HSE06 predicts that a neutral Ag vacancy (next to 10 Ag and 2 Ga) in Ag8Ga [I4/mmm] (27-atom cell, Ga-rich) (remark: doubtful: it includes the strain energy of another functional's geometry) has a formation energy of 0.6 eV. r²SCAN predicts that AgHg2TlS4 [I-42m] has a formation energy of -0.2 eV/atom. r²SCAN gives a (100)-oriented film of SrPdAuAs2 (thickness ≈ 9 Å, indices referred to the ordered cell) a density of states within about 0.2 eV of the Fermi level of 0.374 states/eV per atom. r²SCAN predicts that a neutral Zr-on-Hf antisite (site 2 of 2) in Hf4Zr3N7 [C2/m] (42-atom cell) has a mean outward shift of the defect site's first shell of neighbours of 0.038 Å and a largest shift of a host atom of 0.039 Å. r2SCAN+rVV10 gives Co3Ni5 [Pmm2] a density of states within about 0.4 eV of the Fermi level of 1.040 states/eV per atom, a spin polarisation near the Fermi level of -74.07 % and a largest spin moment on one atom of 1.988 μB. HSE06+D3(BJ) predicts that a neutral Sn self-interstitial in Hf4SnSe10 [C2/m] (pure-element reservoirs, 30-atom supercell) (remark: doubtful: it includes the strain energy of another functional's geometry) has a formation energy of 0.0 eV. HISS predicts that the (11-20) surface of TlMnSbI6 [P312] (film 7.5 angstroms in thickness) has an ionization energy of 7.1 eV. HSE06 predicts that Sn on the Ge site in germylpotassium [P21/m] (site fraction 1/6) has a substitution energy of 0.4 eV. r²SCAN gives Au on the Ag site in AgTlO2 [R-3m] (Au doping level: 25%) a density of states within about 0.4 eV of the Fermi level of 0.232 states/eV per atom. r²SCAN predicts that Ca on the Ta site (7-fold site) in Ta3B4 [Immm] (site fraction 1/15) has a density of states within about 0.4 eV of the Fermi level of 0.215 states/eV per atom. HSE06 gives Zr on the La site in BaLa2MnS5 [I4/mcm] (site fraction 1/8) (remark: not the ground state) a net spin moment of the cell of 19 μB and a largest spin moment on one atom of 4.162 μB. SevenNet-0 (machine-learned potential) predicts that Cs2RhF6 [P-3m1] has a volume of 20 Å³/atom.